Simulation summary

bcc Mo Σ19 (116)[1-10] symmetric tilt grain boundary containing Ag, A = 0.61 nm² per solute by DFT-r2SCAN (remark: not checked against measurements) => free-surface segregation energy, ΔE_seg^FS, relative to substitutional solute in bulk Mo, with the solute where cleavage leaves it (negative = segregation favored) -2.03 eV
P at the coincidence interface of Mo(001) with TiN(001), one solute atom per 0.79 nm², matched at 8:9 surface cells, rotated by 45°, TiN strained by -0.7% and -0.7% by DFT-r2SCAN (remark: not checked against measurements; an idealized interface, with no sites tried inside the TiN) => free-surface segregation energy of a substitutional solute in bulk molybdenum, segregated to the TiN fracture surface (negative if bound) -0.23 eV